| crystal | theory | remark | 200 °C forward rate constant, log10(k/s⁻¹) | 300 °C forward rate constant, log10(k/s⁻¹) | 400 °C forward rate constant, log10(k/s⁻¹) | log10 of the reverse rate constant in s⁻¹ at 300 °C, per site at unit coverages |
|---|---|---|---|---|---|---|
| the reaction Mo(PF3)3* → Mo(PF3)2* + PF3* on Mo(110) | harmonic transition-state theory on optB88-vdW//rev-vdW-DF2 | the same calculation in rev-vdW-DF2 missed its lab check on barriers; the saddle is mainly another motion than the bond's breaking | 9.6 | 10.2 | 10.6 | 2.0 |